First-principles data

gaseous Mo(SiCl2I)I3
functional: PBE0-D3(BJ)//ωB97X-D3(BJ)
remark: the singlet is spin-contaminated, so the true gap may be twice this
singlet–triplet energy difference (singlet minus triplet): 33.4 kJ mol⁻¹

amorphous In-Ga-Zn oxide (In:Ga:Zn = 5:1:6), O atom (bonded to 4 Zn at 1.95 to 2.07 Å), defect-free, quenched sample 5
functional: r2SCAN with semicore states
remark: such values missed their lab check; a learned potential made the glass
NQCC C_Q for ¹⁷O: 2.04 MHz

tetragonal InAlP2 (P-4m2), Sr-for-In substitution (Sr_In), under the most favourable growth conditions for the dopant, Δμ_Sr = -2.39 eV and Δμ_In = -0.52 eV relative to the elemental phases
functional: r2SCAN with HSE06 band edges + a polaron self-interaction correction
remark: not checked against measurements
defect formation energy at the valence band maximum (q = 0): 2.84 eV

HfZrO4 (HZO) (Pc), C-for-O substitution (C_O), on the O sublattice with 2 Hf and 2 Zr neighbours, average bond length 2.19 Å, total magnetization 0 μB for q = +2 and 1 μB for q = +1, in a metastable structure at q = +1
functional: HSE06
remark: it has rearranged away from the named sites; one charge is never the lowest (negative U); such barriers missed their lab check, and real ones can be far lower
activation barrier for capture of an electron at charge +2, Marcus model: 0.01 eV

non-crystalline In-Ga oxide of metal composition In:Ga = 1:5, O atom (neighbours Ga at 1.84 Å (which has 4 O), Ga at 1.86 Å (4 O), In at 2.15 Å (5 O)), pristine structure from quench run 6, 1 eV line broadening, absolute energy scale set by the measured peak of ZnO
functional: r2SCAN with a full core hole
remark: not checked against measurements; a learned potential made the glass
maximum cross-section σ_max of the 1st of 3 O K-edge absorption peaks: 1.14 Mb
O K-edge XANES peak height (absolute cross section, 2nd of 3 peaks): 1.05 Mb
absolute height of the 3rd of 3 oxygen K-edge absorption peaks: 0.66 Mb

tetragonal Ta4N3 (I4/mmm), H_i migration, highest saddle point along the three-dimensional migration path, H adjacent to 2 Ta and 2 N
functional: r2SCAN
Bader charge on H: -0.39 e
V_Bader(H): 2.9 Å^3

cubic Ni3Al (trinickel aluminide) (Pm-3m), Br interstitial (Br_i), ground-state configuration, Br in 6-fold Ni coordination, matrix Ni forced out of lattice positions
functional: r2SCAN
remark: run without spin, though r2SCAN would give the crystal moments
nearest Br–Ni separation: 2.08 angstrom
Br offset from the closest perfect-lattice Ni position (a vacancy): 1.13 angstrom

non-crystalline Ga-Zn oxide of metal composition Ga:Zn = 1:1, Ga atom (bonded to 4 O; 3.68 Å from the defect) at an O vacancy (charge +2; the missing O was bonded to 2 Ga and 1 Zn; nearest metals Ga at 1.6 Å, Ga at 2.0 Å, Zn at 2.0 Å, Zn at 3.0 Å and Zn at 3.4 Å)
functional: r2SCAN
remark: such values missed their lab check; a learned potential made the glass; includes a lasting rearrangement of the glass
⁷¹Ga QCC (C_Q): 11.6 MHz
electric-field-gradient (EFG) asymmetry η: 0.79

amorphous In-Ga-Zn-O (In:Ga:Zn = 2:1:3), In atom (bonded to 5 O; 2.77 Å from the defect) at interstitial H (charge +1; as a hydroxyl; nearest metals In at 2.5 Å, In at 2.7 Å, In at 2.8 Å, Zn at 2.9 Å and Zn at 3.1 Å)
functional: r2SCAN
remark: not checked against measurements; a learned potential made the glass; without the cell's charged background, about 0.2 eV higher per unit of positive charge; with the core hole its sign may differ
initial-state In 1s core-level binding energy shift relative to the In average in the defect-free film: 0.54 eV
In 1s binding energy shift without final-state effects, relative to the same atom in the absence of the defect: 0.30 eV

cyclo[C(CH3)(SiCl)CHCHCHCH]* → cyclo[C(CH3)(Si)CHCHCHCH]* + Cl* step on ZrSi2(021) (Si termination, axes c < a < b)
functional: r2SCAN+rVV10//rev-vdW-DF2
remark: the same calculation in rev-vdW-DF2 missed its lab check
activation barrier relative to the adsorbed reactant: 0.41 eV

Sc_Ti at the 180° (100) domain wall in tetragonal BaTiO3, a and b locked to those of SrTiO3, defect with q = -1 at (0.5, 0.5, 0.5) (non-polar parent cell, fractional), A_wall = 65 Å² per defect, flat-wall switching path
functional: r2SCAN on r2SCAN+rVV10 geometries
remark: not checked against measurements; uncorrected for its images' field, which can attract the wall
easier-direction activation barrier for a domain-wall step across the defect: 0.163 eV
harder-direction activation barrier for a domain-wall step across the defect: 0.163 eV
highest overall energy barrier for domain-wall motion past the defect in the easier direction: 0.368 eV
overall energy barrier for the domain wall to pass the defect, harder direction: 0.369 eV

gas-phase ion-pair formation e⁻ + La(OH)(OEt)2 → La(OH)(OEt)⁺ + OEt⁻ + e⁻
functional: B2GP-PLYP-D3(BJ)//ωB97X-D3(BJ)
remark: not checked against measurements
0 K thermochemical threshold energy: 7.87 eV

aqueous hydrolysis of the Si-O bond of Si(NH2)(OH)2-OSiH3 (SiON cluster model) assisted by H3PO4, 1 M etchant, 3 more waters treated explicitly, associative channel
functional: ωB97M-V/C-PCM//B3LYP-D4
remark: this method missed its lab check; no saddle was found, so a constrained structure stands in for it
ΔG‡ for Si-O cleavage with H transfer via TS3 measured from the separated reactants at 25 °C: 43.9 kJ mol⁻¹

(2×1) Si(001) with H termination everywhere else, band of the Si-Si stretch of SiH2 bonded to two Si (mixed with the Si-Si stretch of SiH3 bonded to Si; one mode per cell) at the reacting site after the step Si2H6(g) → Si2H5* + H* (at the two atoms of one dimer (bare Si and bare Si)), A_cell = 2.4 nm²
functional: r2SCAN+rVV10
remark: not checked against measurements; the product may have lower forms
IR intensity per cell with the field normal to the surface: 0.2 km/mol

ZnTe (F-43m) with Cu on 3.12% of the Zn sites (5.6×10²⁰ cm⁻³), periodic array of neutral dopants, at the undoped r2SCAN+rVV10 lattice, no spin-orbit coupling
functional: r2SCAN
remark: not checked against measurements
impurity potential seen by holes 0.21 eV from EV at a crystal momentum transfer of 0.52 Å⁻¹ (rms matrix element × V_cell): 110 eV Å³

Ti adatom on Mg(0001)
functional: RPBE
remark: the same calculation in r2SCAN+rVV10 missed its lab check on metal adatoms
adsorption energy relative to the free atom (negative = bound): -2.014 eV